grain-boundary diffusion of N in the Σ9 (114)[1-10] symmetric tilt boundary of bcc W by RPBE (remark: the same calculation in r2SCAN missed its lab check) → E_seg relative to the most stable bulk W site (negative = bound) -2.43 eV